First-principles data

rock salt-type ZnO:Ca (8.33% of cations), σ = 0, single SQS configuration, Zn₄₄Ca₄O₄₈
functional: r2SCAN+rVV10
effective coordination number of Zn: 5.9
mean bond length of Zn: 2.134 Å
effective coordination number of Ca: 6.0
mean bond length of Ca: 2.269 Å
effective coordination number of O: 5.9
mean bond length of O: 2.142 Å

ZnO:Ca (4.17 cat%), layered hexagonal structure with the layers fixed flat, σ = 0, single SQS configuration, Zn₄₆Ca₂O₄₈
functional: r2SCAN+rVV10
effective coordination number of Zn: 4.4
mean bond length of Zn: 2.027 Å
effective coordination number of Ca: 4.9
mean bond length of Ca: 2.217 Å
effective coordination number of O: 4.4
mean bond length of O: 2.032 Å

wurtzite ZnO with 33.3% Cd on the cation sublattice, σ = 0, single SQS configuration, Zn₃₂Cd₁₆O₄₈
functional: r2SCAN+rVV10
effective coordination number of Zn: 4.0
mean bond length of Zn: 1.975 Å
effective coordination number of Cd: 4.0
mean bond length of Cd: 2.177 Å
effective coordination number of O: 3.8
mean bond length of O: 2.019 Å

wurtzite ZnO with 16.7% Sr on the cation sublattice, σ = 0, single SQS configuration, Zn₄₀Sr₈O₄₈
functional: r2SCAN+rVV10
effective coordination number of Zn: 4.0
mean bond length of Zn: 1.978 Å
effective coordination number of Sr: 4.1
mean bond length of Sr: 2.362 Å
effective coordination number of O: 3.6
mean bond length of O: 1.993 Å

Zn₀.₆₇Mg₀.₃₃O (wurtzite), Sn content 4.17% of cation sites, compensating cation vacancies 4.17% of cation sites, σ = 0, single SQS configuration, Zn₂₈Mg₁₆Sn₂O₄₈
functional: r2SCAN+rVV10
effective coordination number of Zn: 4.0
mean bond length of Zn: 1.970 Å
effective coordination number of Mg: 4.0
mean bond length of Mg: 1.972 Å
effective coordination number of Sn: 4.8
mean bond length of Sn: 2.027 Å

anatase TiO2 with 1 Zn for Ti and 2 interstitial H in 8 formula units, lowest arrangement found, stress-free, space group P1
functional: r2SCAN+rVV10
remark: not checked against measurements
effective coordination number of Zn: 6
largest displacement of Zn from its ideal site: 0.04 Å
largest displacement of O from its ideal site: 0.59 Å
mean bond length of H: 0.989 Å
shortest bond of H: 0.989 Å
effective coordination number of H: 1

ZnO:Mg (16.7 cat%), layered hexagonal structure with the layers fixed flat, epitaxially strained to the (0001) plane of the wurtzite phase at +1% biaxial strain, single Zn₄₀Mg₈O₄₈ SQS
functional: r2SCAN+rVV10
effective coordination number of Zn: 3.4
mean bond length of Zn: 1.905 Å
effective coordination number of Mg: 4.1
mean bond length of Mg: 1.941 Å
effective coordination number of O: 3.5
mean bond length of O: 1.911 Å

antipolar orthorhombic (Pbca) HfO2 with Zn on 9.38% of the cation sites and compensating vacancies on 4.69% of the O sites, stress-free, one quasi-random Hf29Zn3O61 cell
functional: r2SCAN+rVV10
effective coordination number of Zn: 4.9
mean bond length of Zn: 2.072 Å
effective coordination number of Hf: 6.6
mean bond length of Hf: 2.124 Å
effective coordination number of O: 3.4
mean bond length of O: 2.121 Å

layered hexagonal (held flat) ZnO with Mg on 25% of the cation sites, stress-free, one quasi-random Zn36Mg12O48 cell
functional: r2SCAN+rVV10
effective coordination number of Zn: 4.6
mean bond length of Zn: 2.033 Å
effective coordination number of Mg: 4.8
mean bond length of Mg: 2.028 Å
effective coordination number of O: 4.6
mean bond length of O: 2.032 Å

polar orthorhombic Hf₀.₅Zr₀.₅O₂ (space group 29) with cation-site Zn at 9.38% and compensating O vacancies on 4.69% of the O sublattice, σ = 0, single SQS configuration, Zr₁₅Hf₁₄Zn₃O₆₁
functional: r2SCAN+rVV10
effective coordination number of Zn: 4.9
mean bond length of Zn: 2.076 Å
effective coordination number of Hf: 6.4
mean bond length of Hf: 2.115 Å
effective coordination number of Zr: 6.6
mean bond length of Zr: 2.139 Å

wurtzite ZnO with Mg on 50% of the cation sites, (0001) film at +1% biaxial strain, one quasi-random Zn24Mg24O48 cell
functional: r2SCAN+rVV10
effective coordination number of Zn: 4.0
mean bond length of Zn: 1.980 Å
effective coordination number of Mg: 4.0
mean bond length of Mg: 1.970 Å
effective coordination number of O: 4.0
mean bond length of O: 1.975 Å

wurtzite ZnO with 50% Ca on the cation sublattice, σ = 0, single SQS configuration, Zn₂₄Ca₂₄O₄₈
functional: r2SCAN+rVV10
effective coordination number of Zn: 3.9
mean bond length of Zn: 1.993 Å
effective coordination number of Ca: 4.5
mean bond length of Ca: 2.260 Å
effective coordination number of O: 3.7
mean bond length of O: 2.091 Å

cubic zinc-blende ZnO with 25% of the cations substituted by Cd, σ = 0, single SQS configuration, Zn₃₆Cd₁₂O₄₈
functional: r2SCAN+rVV10
effective coordination number of Zn: 4.0
mean bond length of Zn: 1.972 Å
effective coordination number of Cd: 4.0
mean bond length of Cd: 2.173 Å
effective coordination number of O: 3.8
mean bond length of O: 2.003 Å